DFT results

When tin replacing aluminum (Sn_Al) (site 6 of 7) in MoAl₄ intermetallic (Cm, monoclinic) (site fraction 1/24) is calculated with GAM (remark: doubtful: this method may have relaxed the cell to another structure than the given one), the density of states within about 0.4 eV of the Fermi level is 0.342 states/eV per atom. We ran DFT-HSE06 on a (010) slab of Sr₂N₂Cl (C2/c, monoclinic) (4.1-Å-thick slab) (remark: doubtful) and found that its electron affinity is 1.40 eV. We ran HSE12 on Pd₅Sn intermetallic (C2/m, monoclinic) and found that its calculated band gap is 0.00 eV. We ran r²SCAN+D3(BJ)-ATM on La substituting for Ca in Sr5Ca2 (C2/m) (1 in 8) and found that its density of states within about 0.4 eV of the Fermi level is 1.262 states/eV per atom. As measured, Al2O3 (phase not stated) has a mean surface energy of 0.905 J/m² (face). When a (010) slab of Al₂O₃ (aluminum oxide) (C2/c, monoclinic) (8.6-Å-thick slab) is calculated with optB86b-vdW (remark: doubtful: it includes the strain energy of another functional's geometry), the surface energy is 1.84 J/m2. We ran DFT-r2SCAN on a neutral missing nickel atom (v_Ni) in RuPtNiAl₃ intermetallic (P4mm, tetragonal) (24 atoms per supercell, pure elements as reference) and found that its formation energy is 1.42 eV. We ran DFT-r2SCAN on Hf₂CoSi₂ (hafnium cobalt silicide) (C2/m, monoclinic) and found that its density of states within about 0.4 eV of the Fermi level is 0.557 states/eV per atom. We ran PET-OMat-S (machine-learned potential) on Ca3Zn2Si4 (C2/m) and found that its bulk modulus is 57 GPa.